DFT results

## ZrNb2Al (space group Cmcm)
DFT (r2SCAN) results
ωp: 4.48 eV
root-mean-square Fermi velocity: 3.73 ×10⁵ m/s
ρ0λ product: 10.1 ×10⁻¹⁶ Ω m²
lowest plasma frequency ωp: 3.01 eV
largest principal value of ωp: 5.92 eV
resistivity–mean free path product along the best axis: 5.88 ×10⁻¹⁶ Ω m²

## LiAg (space group I4₁/amd)
DFT (r2SCAN) results
formation enthalpy: -0.15 eV atom⁻¹